{"compound": "α-cristobalite SiO2(101) with 2.4 OSiMe3 and 2.4 OH per nm²", "system": "C atom (in a molecule with no bond to the surface; bonded to N and 3 C; one of 2 alike) of intact adsorbed W(NtBu)2(NMe2)2, coverage 0.61 per nm²", "method": "PBEsol ΔSCF on r²SCAN+rVV10 geometries", "remark": "not checked against measurements; one of several forms of this termination", "core-level C 1s binding-energy shift (relative to C bonded to N and 3 C in gaseous W(NtBu)2(NMe2)2) [eV]": -0.61}
{"compound": "β-Si3N4(0001) functionalized with NH2 at 6.0/nm² and NH at 6.0/nm²", "system": "band of the antisymmetric N-H stretch of hydrogen-bonded NH2 bonded to Ru and Si (one mode per cell) at the reacting site after the step Ru(chd)(CO)3 → Ru(chd)(CO)2* + CO (chd = 1,3-cyclohexadiene), cell area 1.5 nm²", "method": "rev-vdW-DF2", "remark": "the product may have lower forms", "mean bond length ⟨r⟩ of the stretching bonds [Å]": 1.029}
{"compound": "uncovered (110) face of molybdenum", "system": "C atom (bonded to H and 2 C, and to Mo of the surface) of intact adsorbed HfCp(NMe2)3, surface coverage 0.89 nm⁻²", "method": "r²SCAN ΔSCF on r²SCAN+rVV10 geometries", "remark": "not checked against measurements; partly dissociated, with a bond stretched by over 18%", "core-level C 1s binding-energy shift (relative to C bonded to H, 2 C and Hf in gaseous HfCp(NMe2)3, after adding the adsorbate-free surface's work function) [eV]": -1.15, "initial-state part of the C 1s shift (relative to C bonded to H, 2 C and Hf in gaseous HfCp(NMe2)3, after adding the adsorbate-free surface's work function) [eV]": 1.52, "final-state (screening) part of the C 1s shift (relative to C bonded to H, 2 C and Hf in gaseous HfCp(NMe2)3, after adding the adsorbate-free surface's work function) [eV]": -2.67}
{"compound": "Si0.5Ge0.5(100)-(2×1), with one Cl on each dimer atom", "system": "etch step Cl2(g) → Cl (held as an anion, near the surface but with no covalent bond to it) + Cl (on its neighbour Si and a further Ge), with the surface's Si-Ge parted (the first reaction of Cl2 near the Si-Si back bond of (*Ge)(*Si)SiCl2; once the site has reacted with 1 Cl2), 1.22 nm² cell", "method": "HSE06-D3(BJ)//r²SCAN+rVV10", "remark": "not checked against measurements; includes the strain of a crowded layer; one random arrangement of the alloy", "adsorption energy E_ads prior to reaction, with negative values for exothermic adsorption [eV]": -0.22, "ΔE from the separated reactants to the product [eV]": 0.47}
{"compound": "interstitially incorporated Pt in amorphous MoN", "system": "initial guess: largest voids, structure relaxed, mean across sites", "method": "r2SCAN meta-GGA", "remark": "this method missed its lab check; a learned potential made the glass; other atoms move most in some hops; single hops understate the barrier to diffusion", "minimum migration energy for one hop [eV]": 1.49}
{"compound": "Si_C near the SiO2/4H-SiC heterointerface, model 3 with both polar faces", "system": "interface 2: SiO2 on the (000-1) C-polar face of 4H-SiC, site 0.5 Å into the 4H-SiC, 4 Si neighbours", "method": "HSE06 hybrid DFT", "remark": "one site in one model; one charge is only metastable; includes a wider rearrangement of the stack; not converged with the cell's size; this method missed its lab check", "(+2/+1) charge transition level above the VBM of 4H-SiC [eV]": -0.31, "(+2/+1) level below E_C of 4H-SiC [eV]": 3.44, "(+2/+1) charge transition level above the VBM of amorphous SiO2 [eV]": 2.34, "CTL (+2/+1) depth below the a-SiO2 CBM [eV]": 5.14}
{"compound": "initial complex of Sn(C2H5)2(CH3)2 with Zn(C2H5)2 on the gas-phase ligand-exchange pathway to Sn(C2H5)3(CH3) + Zn(C2H5)(CH3)", "system": "2S+1 = 1", "method": "PBE0-D3(BJ)//ωB97X-D3(BJ)", "remark": "not checked against measurements", "ΔH(298 K) relative to separated reactants [kJ/mol]": -14.0}
{"compound": "tantalum nitride", "space_group": "P-6m2", "system": "unsupported nanowire of diameter 1.56 nm with its axis along [2-1-10], made, 52-atom Ta26N26 repeat unit", "method": "RPBE on rescaled r²SCAN geometries", "remark": "this method missed its lab check on elements' work functions", "work function [eV]": 4.37}